Q: What does r2SCAN meta-GGA give for Ti3Fe2Ru4Si3 (Imm2)?
A: The directionally averaged hole effective mass (harmonic mean) is 0.280 m₀, the polycrystalline shear modulus in the Voigt-Reuss-Hill approximation is 148.7 GPa, the VRH Young's modulus is 374.1 GPa, the ΔE_mix vs. Fm-3m TiFe2Si and Fm-3m TiRu2Si is 32.20 meV per atom, the Poisson's ratio (Hill) is 0.258 and the polycrystalline longitudinal elastic wave velocity vl is 7.486 km/s.